| Crystal | Case | Method | Remark | log10 of the rate constant (s⁻¹) from the adsorbed state at 150 °C | log10 of the rate constant (s⁻¹) from the adsorbed state at 250 °C | log10 of the rate constant (s⁻¹) from the adsorbed state at 350 °C |
|---|---|---|---|---|---|---|
| fluorine-terminated bixbyite-type In$_{2}$O$_{3}$(111) with a F surface density of 3.4 nm⁻² | ligand transfer F* + GaCl3 → Cl* + GaFCl2, which hands Cl to a top In atom (originally bonded to 3 O and 3 F), simulation cell with a 1.78 nm² cross-section parallel to the surface | transition-state theory on RPBE//r2SCAN+rVV10 | r2SCAN+rVV10 missed its lab check on barriers; a higher saddle may lie on the way; the reagent may bind far more strongly at the surface's O | -6.4 | -2.9 | -0.5 |